Simulation summary

diamond cubic Si (Fd-3m, no. 227), complex of O in an interstitial position and substitutional Te, charge +1, spin 1/2, about Cs symmetry, nucleus: Si with 4 Si at 2.35 to 2.36 Å, 5.78 Å from the atom with the most spin, mean of 2 alike; HSE06 (remark: probably depends on the cell's size; the isotropic part lacks core polarization); weakest principal silicon-29 hyperfine coupling: -22.4 MHz; intermediate-magnitude principal value of the ²⁹Si hyperfine tensor: -22.5 MHz; largest-magnitude principal value of the ²⁹Si hyperfine tensor: -23.4 MHz
ZrSiO4 (I41/amd), Al on Si's site next to Y on Zr's site, charge -1, spin 1/2, about Cs symmetry, nucleus: Si with 4 O at 1.62 to 1.63 Å, 3.41 Å from the atom with the most spin; HSE06 (remark: the isotropic part lacks core polarization); weakest principal silicon-29 hyperfine coupling: 0.12 MHz; intermediate-magnitude principal value of the ²⁹Si hyperfine tensor: 0.98 MHz; largest-magnitude principal value of the ²⁹Si hyperfine tensor: 1.11 MHz